Simulation summary

According to r²SCAN, Ga4AuY5 (P4/mmm) has an interband imaginary permittivity ε″ at 0.5 eV of 44, an interband imaginary permittivity ε″ at 0.75 eV of 38, an interband imaginary permittivity ε″ at 1 eV of 32, an interband imaginary permittivity ε″ at 1.25 eV of 42, an interband imaginary permittivity ε″ at 1.5 eV of 33 and an interband imaginary permittivity ε″ at 2 eV of 25.
According to r²SCAN, LaPt2GeSb (P21/m) has an interband imaginary permittivity ε″ at 0.5 eV of 49, an interband imaginary permittivity ε″ at 0.75 eV of 26, an interband imaginary permittivity ε″ at 1 eV of 21, an interband imaginary permittivity ε″ at 1.25 eV of 18, an interband imaginary permittivity ε″ at 1.5 eV of 16 and an interband imaginary permittivity ε″ at 2 eV of 14.
At the r²SCAN level, RhIr4Al5 (P4/mmm) shows an interband imaginary permittivity ε″ at 0.5 eV of 22, an interband imaginary permittivity ε″ at 0.75 eV of 27, an interband imaginary permittivity ε″ at 1 eV of 27, an interband imaginary permittivity ε″ at 1.25 eV of 23, an interband imaginary permittivity ε″ at 1.5 eV of 20 and an interband imaginary permittivity ε″ at 2 eV of 14.
According to r²SCAN, Mg3Ca (P63/mmc) has an interband imaginary permittivity ε″ at 3 eV of 3.3 and an interband imaginary permittivity ε″ at 5 eV of 2.2.
At the r²SCAN level, Rh6VZr (P4/mmm) shows an interband imaginary permittivity ε″ at 0.5 eV of 43, an interband imaginary permittivity ε″ at 0.75 eV of 49, an interband imaginary permittivity ε″ at 1 eV of 59, an interband imaginary permittivity ε″ at 1.25 eV of 55, an interband imaginary permittivity ε″ at 1.5 eV of 60 and an interband imaginary permittivity ε″ at 2 eV of 41.
At the r²SCAN level, Al2PdZr (Cmcm) shows an interband imaginary permittivity ε″ at 0.5 eV of 20, an interband imaginary permittivity ε″ at 0.75 eV of 19, an interband imaginary permittivity ε″ at 1 eV of 24, an interband imaginary permittivity ε″ at 1.25 eV of 30, an interband imaginary permittivity ε″ at 1.5 eV of 27 and an interband imaginary permittivity ε″ at 2 eV of 24.
According to r²SCAN, PdZn2Al (P63/mmc) has an interband imaginary permittivity ε″ at 0.5 eV of 16, an interband imaginary permittivity ε″ at 0.75 eV of 18, an interband imaginary permittivity ε″ at 1 eV of 9.2, an interband imaginary permittivity ε″ at 1.25 eV of 8.8, an interband imaginary permittivity ε″ at 1.5 eV of 13 and an interband imaginary permittivity ε″ at 2 eV of 14.
At the r²SCAN level, Rh5Y4Sr (P4/mmm) shows an interband imaginary permittivity ε″ at 3 eV of 9.0 and an interband imaginary permittivity ε″ at 5 eV of 8.6.
At the r²SCAN level, Rh2BaSi2 (I4/mmm) shows an interband imaginary permittivity ε″ at 3 eV of 10 and an interband imaginary permittivity ε″ at 5 eV of 5.2.
According to r²SCAN, CoHf6P2 (P-62m) has an interband imaginary permittivity ε″ at 0.5 eV of 56, an interband imaginary permittivity ε″ at 0.75 eV of 37, an interband imaginary permittivity ε″ at 1 eV of 25, an interband imaginary permittivity ε″ at 1.25 eV of 26, an interband imaginary permittivity ε″ at 1.5 eV of 29 and an interband imaginary permittivity ε″ at 2 eV of 23.
According to r²SCAN, Ag2Au5Ge2 (P-1) has an interband imaginary permittivity ε″ at 0.5 eV of 91, an interband imaginary permittivity ε″ at 0.75 eV of 75, an interband imaginary permittivity ε″ at 1 eV of 64, an interband imaginary permittivity ε″ at 1.25 eV of 46, an interband imaginary permittivity ε″ at 1.5 eV of 35 and an interband imaginary permittivity ε″ at 2 eV of 22.
According to r²SCAN, Rh3Li (Imm2) has an interband imaginary permittivity ε″ at 3 eV of 14 and an interband imaginary permittivity ε″ at 5 eV of 5.1.
According to r²SCAN, TlGd2 (P63/mmc) has an interband imaginary permittivity ε″ at 0.5 eV of 34, an interband imaginary permittivity ε″ at 0.75 eV of 29, an interband imaginary permittivity ε″ at 1 eV of 32, an interband imaginary permittivity ε″ at 1.25 eV of 25, an interband imaginary permittivity ε″ at 1.5 eV of 23 and an interband imaginary permittivity ε″ at 2 eV of 16.
At the r²SCAN level, BiGa3In3 (R-3) shows an interband imaginary permittivity ε″ at 0.5 eV of 235, an interband imaginary permittivity ε″ at 0.75 eV of 122, an interband imaginary permittivity ε″ at 1 eV of 70, an interband imaginary permittivity ε″ at 1.25 eV of 52, an interband imaginary permittivity ε″ at 1.5 eV of 41 and an interband imaginary permittivity ε″ at 2 eV of 26.
At the r²SCAN level, Sc6C2ON2 (C2/m) shows an interband imaginary permittivity ε″ at 0.5 eV of 9.1, an interband imaginary permittivity ε″ at 0.75 eV of 6.9, an interband imaginary permittivity ε″ at 1 eV of 8.4, an interband imaginary permittivity ε″ at 1.25 eV of 9.7, an interband imaginary permittivity ε″ at 1.5 eV of 10 and an interband imaginary permittivity ε″ at 2 eV of 8.7.
According to r²SCAN, Al6PtGd2Si4 (R-3m) has an interband imaginary permittivity ε″ at 3 eV of 17 and an interband imaginary permittivity ε″ at 5 eV of 12.